amorphous InGaZnO₄ (a-InGaZnO₄), O atom (neighbours Zn at 1.90 Å (which has 3 O), Zn at 2.00 Å (4 O), In at 2.17 Å (5 O); 2.03 Å from the defect) at an O vacancy (charge +2; the missing O was bonded to 1 In and 3 Zn; nearest metals Zn at 2.2 Å, In at 2.2 Å, Zn at 2.4 Å, Zn at 2.5 Å and Zn at 3.3 Å) by HSE06 ΔSCF on r²SCAN geometries (remark: not checked against measurements; a learned potential made the glass; without the cell's charged background, about 0.2 eV higher per unit of positive charge) -> O 1s core-level binding energy shift relative to the O average in the defect-free film 0.24 eV
Al₂O₃ on Si(001) with an interfacial SiO₂ layer, O atom (bonded to 2 Si at 1.63 to 1.65 Å with an angle of 150°; 1.7 Å from the defect's centre; 0.1 Å into the amorphous SiO2 from the Si/SiO2 interface at the channel's lower face) at a Si dangling bond (backed by two Si and one O) (charge 0; spin moment 1 μB; 0.5 Å into the Si from the Si/SiO2 interface at the channel's lower face) in a stack by HSE06 ΔSCF (remark: atoms' shifts narrowly missed their lab check; one small model of the interface; the mean of any spin-split line) -> O 1s chemical shift relative to the same atom in the absence of the defect -0.07 eV
amorphous SiO2 with 4.1 OH per nm², O atom (in a molecule with no bond to the surface; bonded to C; accepting 2 H bonds from O) of intact adsorbed hexafluoroacetylacetone (enol), coverage 0.69 per nm² by r²SCAN ΔSCF on r²SCAN+rVV10 geometries (remark: not checked against measurements; one small patch, and a learned potential made the glass; the surface is metastable, as it has a lower form) -> core-level O 1s binding-energy shift (relative to O bonded to C in gaseous Hhfac) -0.45 eV, initial-state part of the O 1s shift (relative to O bonded to C in gaseous Hhfac) 0.35 eV, final-state (screening) part of the O 1s shift (relative to O bonded to C in gaseous Hhfac) -0.80 eV
simulation model 2 of a non-crystalline HfO₂ layer over non-crystalline SiO₂, O atom (bonded to 4 Hf at 2.02 to 2.50 Å; 4.2 Å into the amorphous HfO2 from the interface) in a stack by r²SCAN ΔSCF on HSE06 geometries (remark: atoms' shifts narrowly missed their lab check; one small model of the interface) -> O 1s binding energy shift relative to the average inside the amorphous HfO₂ 0.39 eV
amorphous In-Ga-Zn oxide (In:Ga:Zn = 1:1:4), hydroxyl's O at interstitial H (charge -1; with two electrons trapped on metals) by LAK ΔSCF on r²SCAN geometries (remark: a learned potential made the glass; without the cell's charged background, about 0.2 eV higher per unit of positive charge; most sites may ionize in a larger cell; some sites aren't minima in HSE06; some sites include a lasting rearrangement of the glass; most sites are probably less stable than at charge +1) -> ΔEB(O 1s) relative to the O average in the defect-free film (mean of 16 sites) 1.09 eV, lowest of 16 site-resolved oxygen 1s binding-energy shifts, with the oxygen mean in the defect-free film taken as zero 0.35 eV, O 1s BE shift vs. the defect-free film's O mean (highest of 16 sites) 2.43 eV
monoclinic HfO₂(010) sandwiched between W(110) electrodes with 5.6 additional O atoms/nm², O atom (bonded to 1 Al at 2.00 Å, 2 W at 2.12 to 2.33 Å and 1 Hf at 2.28 Å; bonded to the added Al; 1.8 Å into the monoclinic HfO2(010) from the electrode's outer plane) at Al on Hf's site (3.0 Å into the monoclinic HfO2(010) from the electrode's outer plane) in a stack by PBEsol ΔSCF on r²SCAN geometries (remark: atoms' shifts narrowly missed their lab check; one small model of the interface) -> O 1s chemical shift relative to the same atom in the absence of the defect -0.43 eV, initial-state contribution to the O 1s core-level shift relative to the same atom without the defect -0.35 eV, final-state component of the O 1s CLS vs. the same atom in the defect-free cell -0.08 eV
amorphous HfO2 on amorphous In3GaZn2O8, O atom (bonded to 1 Sn at 2.06 Å, 1 Zn at 2.22 Å and 2 In at 2.25 to 2.40 Å; bonded to the added Sn; 4.5 Å into the amorphous In3GaZn2O8 from the interface) at Sn on In's site with added H (charge +2; 4.4 Å into the amorphous In3GaZn2O8 from the interface) in a stack by HSE06 ΔSCF (remark: atoms' shifts narrowly missed their lab check; one small model of the interface) -> O 1s binding energy shift relative to the average inside the defect-free amorphous In₃GaZn₂O₈ 0.61 eV
amorphous Al₂O₃ capacitor with TaN(001) electrodes and 4.8 excess O atoms per nm², O atom (bonded to 3 Al at 1.81 to 1.86 Å; 5.1 Å into the amorphous Al2O3 from the electrode's outer plane) in a stack by LAK ΔSCF on r²SCAN geometries (remark: atoms' shifts narrowly missed their lab check; one small model of the interface; the stack has a lower, rebuilt form; the shift's zero is unsure by a few tenths of an eV) -> O 1s core-level shift with respect to the mean binding energy in a-Al₂O₃ 3–5.5 Å from the metal 0.17 eV
monoclinic HfO2(010) between TiN(001) electrodes with 3.7 more O per nm², O atom (bonded to 1 Al at 1.84 Å and 2 Hf at 2.02 to 2.15 Å; bonded to the added Al; 4.1 Å into the monoclinic HfO2(010) from the electrode's outer plane) at Al on Hf's site (3.3 Å into the monoclinic HfO2(010) from the electrode's outer plane) in a stack by PBEsol ΔSCF on r²SCAN geometries (remark: atoms' shifts narrowly missed their lab check; one small model of the interface) -> O 1s chemical shift relative to the same atom in the absence of the defect -0.04 eV, initial-state contribution to the O 1s core-level shift relative to the same atom without the defect -0.18 eV, final-state component of the O 1s CLS vs. the same atom in the defect-free cell 0.14 eV
Mo(110)-(2×1) with 0.5 ML of O in threefold hollow sites, O atom (in C2H5O; bonded to C, and to 3 Mo of the surface) of reacted Si(OEt)4 (split into C6H15O3Si (on Mo and O) and C2H5O (on Mo)), adsorbed at an areal density of 0.89/nm² by RPBE ΔSCF on r²SCAN+rVV10 geometries (remark: not checked against measurements; other products may be lower) -> core-level O 1s binding-energy shift (relative to O bonded to C and Si in gaseous Si(OEt)4, after adding the adsorbate-free surface's work function) -0.60 eV
(001) facet of monoclinic-phase HfO₂, fluorinated to 7.6 bridging F per nm², O atom (bonded to Mo) of intact adsorbed MoO2Cl2, adsorbed at an areal density of 0.95/nm² by PBEsol ΔSCF on r²SCAN+rVV10 geometries (remark: not checked against measurements; one of several forms of this termination; the surface is metastable, as it has a lower form; partly dissociated, with a bond stretched by over 18%) -> ΔBE(O 1s) vs. O bonded to Mo in MoO₂Cl₂(g) -1.10 eV
alpha-Al2O3 (R-3c), vacancy of Al next to interstitial H, charge -2, atom: O with 3 Al at 1.77 to 1.85 Å, 2.0 Å from the defect by HSE06 ΔSCF on r²SCAN geometries (remark: such values missed their lab check) -> O 1s BE shift vs. pristine crystal -1.99 eV
atomistic model 2 of SiO₂ on the (001) surface of silicon, O atom (bonded to 2 Si at 1.60 to 1.74 Å with an angle of 120°; 2.3 Å from the defect's centre; 0.6 Å into the amorphous SiO2 from the interface) at interstitial H (charge -1; at the interface) in a stack by HSE06 ΔSCF (remark: atoms' shifts narrowly missed their lab check; one small model of the interface) -> O 1s chemical shift relative to the same atom in the absence of the defect -1.35 eV
amorphous In2O3, O atom (neighbours In at 2.12 Å (which has 6 O), In at 2.19 Å (6 O), In at 2.22 Å (6 O), In at 2.30 Å (6 O); 2.67 Å from the defect) at interstitial H (charge -1; as H on metal; nearest metals In at 1.8 Å, In at 2.0 Å, In at 2.2 Å, In at 3.0 Å and In at 3.4 Å) by r²SCAN ΔSCF (remark: not checked against measurements; a learned potential made the glass; usually not the lowest form at this charge; includes a lasting rearrangement of the glass; without the cell's charged background, about 0.2 eV higher per unit of positive charge) -> O 1s core-level binding energy shift relative to the O average in the defect-free film -0.17 eV
a-InZnO (In:Zn = 1:3), O atom (of those within 4 Å) whose 1s level changes most at an O vacancy holding one H (charge +1) by r²SCAN ΔSCF (remark: not checked against measurements; a learned potential made the glass; without the cell's charged background, about 0.2 eV higher per unit of positive charge; some sites aren't minima in HSE06; some sites include a lasting rearrangement of the glass) -> ΔEB(O 1s) relative to the O average in the defect-free film (mean of 12 sites) 0.15 eV, lowest of 12 site-resolved oxygen 1s binding-energy shifts, with the oxygen mean in the defect-free film taken as zero -0.46 eV, O 1s BE shift vs. the defect-free film's O mean (highest of 12 sites) 0.56 eV
amorphous SiO₂ sandwiched between Ru(0001) electrodes with 1.1 additional O atoms/nm², O atom (bonded to 2 Si at 1.64 to 1.65 Å with an angle of 129°; 3.2 Å into the amorphous SiO2 from the electrode's outer plane) in a stack by PBEsol ΔSCF on r²SCAN geometries (remark: atoms' shifts narrowly missed their lab check; one small model of the interface; the shift's zero is unsure by a few tenths of an eV) -> O 1s core-level shift with respect to the mean binding energy in a-SiO₂ 3–5.5 Å from the metal -0.57 eV, initial-state O 1s core-level BE shift (zero at the mean line 3–5.5 Å from the metal in amorphous SiO₂) 0.10 eV, final-state (relaxation) component of the O 1s chemical shift referenced to the mean peak position in amorphous SiO₂ at 3 to 5.5 Å from the metal -0.67 eV
monoclinic gallium oxide, substitutional bismuth on the gallium site (Bi(Ga)), charge +2, on the Ga site with 6 O at 1.94 to 2.07 Å, atom: O with 2 Ga at 1.89 to 2.01 Å and 1 Bi at 2.07 Å, 2.1 Å from the defect by HSE06 ΔSCF on r²SCAN geometries (remark: such values missed their lab check) -> O 1s XPS chemical shift vs. the equivalent site in the defect-free crystal 1.41 eV, O 1s BE shift referenced to the mean over O sites in the pristine host 1.18 eV
amorphous In-Ga-Zn-O (In:Ga:Zn = 5:1:3), O atom (of a hydroxyl; neighbours Zn at 2.03 Å (which has 4 O), Zn at 2.08 Å (4 O), In at 2.28 Å (6 O); H at 0.996 Å; 1.0 Å from the defect) at interstitial H (charge +1; as a hydroxyl; nearest metals Zn at 2.3 Å, Zn at 2.6 Å, In at 2.6 Å, In at 2.6 Å and Ga at 2.8 Å) by LAK ΔSCF on r²SCAN geometries (remark: a learned potential made the glass; without the cell's charged background, about 0.2 eV higher per unit of positive charge) -> O 1s core-level binding energy shift relative to the O average in the defect-free film 1.52 eV
bare RuAl(110) surface, O atom (in CO; bonded to C) of reacted COS (split into CO (on Ru) and S (on Al and Ru)), adsorbed at an areal density of 1.00/nm² by PBEsol ΔSCF on r²SCAN+rVV10 geometries (remark: not checked against measurements; other products may be lower) -> ΔBE(O 1s) vs. O bonded to C in COS(g) (adsorbate-free surface work function Φ added) -3.82 eV
a-Al₂O₃/a-InGa₃Zn₂O₈ stack, O atom (bonded to 1 Ga at 1.89 Å, 1 Zn at 1.93 Å and 1 W at 1.97 Å; bonded to the added W; 1.9 Å into the amorphous InGa3Zn2O8 from the interface) at W on Ga's site with added H (charge +3; spin moment 1 μB; 2.7 Å into the amorphous InGa3Zn2O8 from the interface) in a stack by HSE06 ΔSCF (remark: atoms' shifts narrowly missed their lab check; one small model of the interface; the mean of any spin-split line; includes a wider rearrangement of the stack; a lower structure may be missing) -> O 1s chemical shift relative to the same atom in the absence of the defect 0.83 eV
a-InGaO (In:Ga = 1:1), O atom (neighbours Ga at 1.82 Å (which has 4 O), In at 2.11 Å (6 O), In at 2.14 Å (5 O); 3.94 Å from the defect) at interstitial H (charge -1; as H on metal; nearest metals In at 1.8 Å, Ga at 2.3 Å, Ga at 2.9 Å, In at 3.0 Å and Ga at 3.2 Å) by LAK ΔSCF on r²SCAN geometries (remark: not checked against measurements; a learned potential made the glass; usually not the lowest form at this charge; without the cell's charged background, about 0.2 eV higher per unit of positive charge) -> O 1s core-level binding energy shift relative to the O average in the defect-free film -0.30 eV
amorphous HfO2 on monolayer WS2, O atom (bonded to 3 Hf at 2.06 to 2.11 Å; 1.5 Å into the amorphous HfO2 from the interface) in a stack by PBEsol ΔSCF on HSE06+D3(BJ) geometries (remark: atoms' shifts narrowly missed their lab check; one small model of the interface) -> O 1s binding energy shift relative to the average inside the amorphous HfO₂ -0.15 eV, initial-state contribution to the O 1s core-level shift relative to the mean line inside the amorphous HfO₂ -0.06 eV, final-state (relaxation) component of the O 1s chemical shift referenced to the mean peak position inside the amorphous HfO₂ -0.09 eV